Simulation summary

Calculations on an O atom (neighbours Ga at 1.85 Å (which has 4 O), Zn at 1.94 Å (4 O), Ga at 1.95 Å (5 O)) in amorphous InGaZnO4 (defect-free, quenched sample 8, 1 eV broadening, energy scale calibrated to ZnO's measured peak) with LAK with a full core hole on r2SCAN geometries (remark: such values missed their lab check; a learned potential made the glass) yield an onset of the O K-edge absorption (where the cross-section reaches 0.25 Mb) of 532.32 eV, a centroid of the O K-edge absorption (over 528 to 548 eV) of 538.81 eV and a peak energy of the O K-edge absorption (the only peak) of 536.5 eV.